Computed values

compound  case  functional  remark  Si–Co bond length [angstrom]  Si-Si bond length (min) [angstrom]  max. Si-Si bond distance [angstrom]  Si–N bond length to the adsorbate [angstrom]
bare CoSi₂(111) slab whose topmost trilayer is Si–Co–Si  surface Si atom (bonded to 2 Co and 2 Si, and to N of the adsorbate; level with the adsorbate-free surface's top heavy atom; one of 2 alike) beside intact adsorbed NH, coverage 0.91 per nm²  r2SCAN+rVV10  a bond of the surface opens  2.33  2.49  2.50  1.96